Pt₄Rh₄W (I4/mmm, #139), (0 0 1)-oriented surface, 5.8-Å-thick slab; MACE-MPA-0 (machine-learned potential); surface formation energy 2.31 J m-2
hexagonal tungsten silicide, Mn_Si, on 1 of 18 sublattice sites; r2SCAN meta-GGA (remark: doubtful: the moment doesn't fit the electron count, so bands are partly filled on this k-mesh); total spin moment ms of the cell 3.622 μ_B; largest single-site spin moment (m_max) 3.515 μ_B
SrScP (P4/nmm), (100) surface, 16.6 Å film; MS1; average DOS within approximately ±0.2 eV of the Fermi level 0.758 states/eV per atom
Ba2PtNi (R3m), (11-20) surface, 8.6 Å film; optPBE-vdW; net spin moment 0.02 μB/atom
Ga₆P₄SbAs (C222, #21), neutral P_Ga (next to 4 P), calculated in a cell of 48 atoms; M06-SX; calculated maximum bandgap in the neighbourhood of the Fermi energy 0.825 eV; calculated occupied-unoccupied gap 0.825 eV
Al₃Cu₂La (P6/mmm, #191), neutral Va_La, 72-atom supercell, referenced to the pure elements; SOGGA (remark: doubtful: it includes the strain energy of another functional's geometry); E_form 4.58 eV
YLaBC₂ (I4mm, #107), (1 0 0)-oriented surface, 9.4-Å-thick slab; WC (remark: doubtful: the cell's symmetry or starting geometry may have kept it from a lower structure); workfunction 2.97 eV
Sn₆ZnMgO₈, nanosheet; HSEsol; calculated energy gap 1.57 eV
Pd₆CrMg (Pmmm, #47), Cu_Cr, on 1 of 4 sublattice sites; DFT (PBEsol); substitution energy 0.17 eV
Cu₅Ag (Amm2, #38), (0 1 0)-oriented surface, 7.9-Å-thick slab; r2SCAN+D3(BJ) (remark: doubtful: it includes the strain energy of another functional's geometry); surface formation energy 1.98 J m-2
ZnAu₇ (Fm3̄m, #225), Li_Zn, on 1 of 4 sublattice sites; r2SCAN meta-GGA; substitution energy -0.93 eV
VFePt2 (Pmmn), (100) surface, 4.3 Å film; MVS (remark: doubtful); average DOS within approximately ±0.2 eV of the Fermi level 0.846 states/eV per atom; spin polarization near EF -48.51 %; largest single-site spin moment (m_max) 3.201 μ_B
Cu₄Pt₅Co (P4/mmm, #123); EAM (force field); elastic stiffness c44 84.72 GPa; Poisson's ratio (Hill) 0.375; longitudinal wave velocity of the polycrystalline aggregate 4.055 km s⁻¹; transverse wave speed cT in a polycrystalline solid 1.816 km s⁻¹; Debye temperature (elastic) 260.6 K
LaTaO4 (Cmc21), Pd substituting for Ta, 25% Pd; HSE06 hybrid DFT (remark: doubtful: the cells may be in different spin or electronic states, so their differences needn't come from the stated change); calculated maximum bandgap in the neighbourhood of the Fermi energy 2.094 eV; calculated occupied-unoccupied gap 2.094 eV; largest single-site spin moment (m_max) 0.774 μ_B
ZnMgS₂ (I4̄2d, #122), (1 1 0)-oriented surface, 5.9-Å-thick slab; r2SCAN meta-GGA; surface formation energy 0.64 J m-2
Al₂InP₂Sb (P3m1, #156); HSE06 hybrid DFT (remark: doubtful: it includes the strain energy of another functional's geometry); E_form -0.37 eV atom⁻¹
ZnIrLa (P6̄m2, #187), (112̄0)-oriented surface, 6.5-Å-thick slab; HSE06 hybrid DFT; workfunction 3.37 eV
Cu₃Na₂KP₂ (R3̄m, #166), Sr_Na, on 1 of 8 sublattice sites; r2SCAN meta-GGA; substitution energy -0.42 eV
Ba₄SbBr₅ (C2/m, #12), (1 1 0)-oriented surface, 14.2-Å-thick slab; r2SCAN meta-GGA; conduction band minimum below the vacuum level 2.20 eV
Sn₅Mo (I4/mcm, #140), (1 0 0)-oriented surface, 3.6-Å-thick slab; r2SCAN meta-GGA; workfunction 4.45 eV
RhCo (P2/m), (001) surface, 6.3 Å film; DFT-LDA (remark: doubtful: it includes the strain energy of another functional's geometry); surface formation energy 2.74 J m-2
BiSbS₄ (Cm, #8); rev-vdW-DF2; volume 23.6 Å³/atom
Co₃W (I4/mmm, #139); DFT (PBEsol); net spin moment 0.09 μB/atom
GaTa₃C₂ (P6₃/mmc, #194); r2SCAN meta-GGA; cell parameter a 3.094 Å; cell length c 18.98 Å
In₃Ni₂ (P3̄m1, #164), W_Ni, on 1 of 12 sublattice sites; PET-OMat-S (machine-learned potential); substitution energy 2.77 eV
Ca₄H₇F (P4̄3m, #215); r2SCAN meta-GGA; average electron effective mass 0.61 m_e
BiMoTi₄ (C2/m, #12), (1 0 0)-oriented surface, 14.3-Å-thick slab; r2SCAN meta-GGA; mean nearest-neighbour (NN) spacing 2.745 Å; film thickness (nucleus to nucleus) 12.61 Å; minimum atomic pair distance r_min 2.637 Å
molybdenum(IV) telluride (P6̄m2, #187), nanosheet, layer count 2; DFT-LDA; directional harmonic mean hole mass ⟨1/mh*⟩⁻¹ 0.660 m_e
MgH2OCl2 (Pnma), (100) surface, 4.4 Å film; DFT (PBEsol); conduction band minimum below the vacuum level 2.43 eV
Cd₅SSe₃Te (R3m, #160), (112̄0)-oriented surface, 8.6-Å-thick slab; DFT (PBEsol); surface formation energy 0.30 J m-2
rhombohedral Bi2Se3 (R-3m), K substituting for Bi, 1 in 14; r2SCAN+D3(BJ); calculated maximum bandgap in the neighbourhood of the Fermi energy 0.856 eV; calculated occupied-unoccupied gap 0.030 eV; vs experiment: undoped Bi2Se3 (R-3m): band gap 0.3 eV (298 K)
Al₂Sr₃Ge₂, (010) surface slab, ~7 Å thick, outermost Al replaced by Sn; SOGGA; workfunction 3.29 eV